Computed values

Calculations on Hg7Cd24SnSe32 [P-43m] with r2SCAN+rVV10 yield a formation energy of -0.6 eV/atom.
Calculations on Mg15CdSn16O48 [R3] with r2SCANh yield a formation energy of -2.3 eV/atom.
Calculations on CaMgPt2P2 [P-3m1] with r2SCAN meta-GGA yield a formation energy of -1.0 eV/atom.
When Ag2SeO4 (Fddd) is measured, the formation enthalpy is -431 kJ/mol, or -0.638 eV/atom (orthorhombic, 298 K). Calculations on Ag2SeO4 [Fddd] with r2SCAN+rVV10 yield a formation energy of -0.6 eV/atom.
With r2SCAN meta-GGA, we obtain for Hf2NiSi2 [C2/m] a formation energy of -0.9 eV/atom.
Calculations on monoclinic DyNbO4 with r2SCAN meta-GGA yield a formation energy of -3.5 eV/atom.
With r2SCAN meta-GGA, we obtain for Ti8C2N3 [C2/m] a formation energy of -1.3 eV/atom.
Calculations on Cu2ZnSiTeS3 [Cm] with HSE06 hybrid DFT yield a formation energy of -0.6 eV/atom.
With r2SCAN meta-GGA, we obtain for LaMo2SbO9 [C2/c] a formation energy of -2.4 eV/atom.
Calculations on Sr8VMn15Sb16 [Cm] with r2SCAN+rVV10 yield a formation energy of -0.6 eV/atom.
With r2SCAN0, we obtain for Y8InAl7O24 [P-1] a formation energy of -3.6 eV/atom.
Calculations on Cu2InAlSe2S2 [P1] with r2SCAN meta-GGA yield a formation energy of -0.7 eV/atom.
With r2SCAN meta-GGA, we obtain for CaGe(BO3)2 [R-3] a formation energy of -2.6 eV/atom.
Calculations on SrZnOTe [P63mc] with r2SCAN+rVV10 yield a formation energy of -1.8 eV/atom.
Calculations on LiBi9Si6O26 [P3] with r2SCAN meta-GGA yield a formation energy of -2.1 eV/atom.
With r2SCAN+U+rVV10, we obtain for MnSn2O6 [P42/mnm] a formation energy of -1.9 eV/atom.